Calculated properties

Compound, System, Functional, Remark, Arrhenius activation energy of the reaction from the adsorbed state (250 °C) [eV], Log10 of the rate constant of the reaction from the adsorbed state in s⁻¹ (250 °C), Log10 of the reverse rate constant in s⁻¹ (250 °C), Log10 of the rate constant of desorption of the gaseous product in s⁻¹ (250 °C), Log10 of the reaction probability per collision (250 °C)
amorphous SiO2 with 4.1 OH per nm², "reaction O-H* + Hf(NEtMe)4 → O-Hf(NEtMe)3* + HNEtMe (Hf(NEtMe)4 = tetrakis(ethylmethylamido)hafnium) at a full inhibitor layer of bis(dimethylamino)dimethylsilane (bound by SiMe2(NMe2)2 + H* → SiC4H12N* + C2H7N; 2.1 per nm²), less one molecule per cell,, 1.45 nm² cell, gas at 10 Pa", transition-state theory on ωB97M-V//r2SCAN+rVV10, not checked against measurements; one patch of a glass that a learned potential made; the reference layer relaxed to a lower form; the slab has a lower form; with estimated vibrations, 0.22, 11.1, 1.2, 12.8, -0.8